Computed values

r²SCAN predicts that In5Sn in Cmmm (remark: without LO-TO splitting) has a highest optical phonon frequency at Γ of 104 cm^-1.
DFT-LDA gives Ti2GaN in R-3m (remark: without LO-TO splitting) a highest optical phonon frequency at Γ of 631 cm^-1.
HSE predicts that PdInNiSn2 in P3m1 (using the PdAuNiSn2 cell parameters) (remark: without LO-TO splitting) has a highest optical phonon frequency at Γ of 188 cm^-1.
GGA-PBEsol predicts that KTlTeSe4 in Cm (biaxially strained by +2.4% in the (001) plane, cell otherwise fixed) (remark: without LO-TO splitting) has a highest optical phonon frequency at Γ of 234 cm^-1.
GGA-PBEsol predicts that Hf4AsGeN2 in P-6m2 (remark: without LO-TO splitting) has a highest optical phonon frequency at Γ of 518 cm^-1.
r²SCAN predicts that Nb11Fe in Immm (remark: without LO-TO splitting) has a highest optical phonon frequency at Γ of 239 cm^-1.
PET-OMat-S (machine-learned potential) predicts that Ca2HfZrAs4 in P2/m (remark: without LO-TO splitting) has a highest optical phonon frequency at Γ of 223 cm^-1.
r²SCAN gives TaPt8 in I4/mmm ([100] axis strained uniaxially by +1.6%) (remark: without LO-TO splitting) a highest optical phonon frequency at Γ of 176 cm^-1.
GGA-PBEsol predicts that MgCd2S2Te in P3m1 (remark: without LO-TO splitting) has a highest optical phonon frequency at Γ of 298 cm^-1.
r²SCAN predicts that Cu3Sn in P6_3/mmc (+3% biaxial strain parallel to (11-20)) (remark: without LO-TO splitting) has a highest optical phonon frequency at Γ of 208 cm^-1.
SOGGA11 predicts that PbSn5Se6 in C2/m (+3.6% shear deformation between [001] and [010]) (remark: without LO-TO splitting) has a highest optical phonon frequency at Γ of 158 cm^-1.
rev-vdW-DF2 predicts that antiperovskite Ca3SnO in Pm-3m (-3% uniaxial strain along [111]) (remark: without LO-TO splitting) has a highest optical phonon frequency at Γ of 344 cm^-1.
GGA-PBEsol gives MgW2Si2 in P4/mbm (remark: without LO-TO splitting) a highest optical phonon frequency at Γ of 512 cm^-1.
r²SCAN predicts that MgCN2 in Pnma (remark: without LO-TO splitting) has a highest optical phonon frequency at Γ of 2137 cm^-1.
PET-OMat-S (machine-learned potential) gives HfZr2MoN4 in P3m1 (remark: without LO-TO splitting) a highest optical phonon frequency at Γ of 612 cm^-1.
PET-OMAD-S+D3(BJ) (machine-learned potential) predicts that CaAg2S2 in P-3m1 (remark: without LO-TO splitting) has a highest optical phonon frequency at Γ of 273 cm^-1.
r²SCAN predicts that LaRu2Si2N in I4/mmm (-1.5% uniaxial strain along [110]) (remark: without LO-TO splitting) has a highest optical phonon frequency at Γ of 962 cm^-1.
GGA-PBEsol gives La2Br4ICl in Amm2 (under 2 GPa pressure) (remark: without LO-TO splitting) a highest optical phonon frequency at Γ of 205 cm^-1.
GGA-PBEsol predicts that Ga3BP4 in P-4m2 (+2.25% biaxial strain in the (001) plane) (remark: without LO-TO splitting) has a highest optical phonon frequency at Γ of 619 cm^-1.
GGA-PBEsol predicts that Al6PAs5 in P-4m2 (under 3 GPa pressure) (remark: without LO-TO splitting) has a highest optical phonon frequency at Γ of 444 cm^-1.
DFT-LDA gives MgSnF6 in Fm-3m (remark: without LO-TO splitting) a highest optical phonon frequency at Γ of 671 cm^-1.
r²SCAN gives NaTbO2 in I4_1/amd (remark: without LO-TO splitting) a highest optical phonon frequency at Γ of 411 cm^-1.
PET-MAD-S 1.6 (machine-learned potential) predicts that Mg2Zn2S3Te in P3m1 (under 2 GPa pressure) (remark: without LO-TO splitting) has a highest optical phonon frequency at Γ of 417 cm^-1.
rVV10 gives ordered AuBr1.5Cl0.5 in Pm (under 4 GPa pressure) (remark: without LO-TO splitting) a highest optical phonon frequency at Γ of 228 cm^-1.